Computed values

| Formula | Symmetry | Case | Functional | Remark | Result |
|---|---|---|---|---|---|
| Sn2AsF | Pmn21, no. 31 | - | DFT (LDA) | doubtful: it includes the strain energy of another functional's geometry | energy of formation -0.81 eV/atom |
| InAu2 | P63/mmc, no. 194 | under 15 GPa pressure | DFT-r2SCAN | - | change in volume -9.384 % |
| TiZrSn2O6 | P4/mmm, no. 123 | - | MACE-MPA-0 (machine-learned potential) | - | energy of formation -2.37 eV/atom |
| Cd3RhY7Eu3 | P63/mmc, no. 194 | - | PBE+U | - | energy of formation -0.27 eV/atom |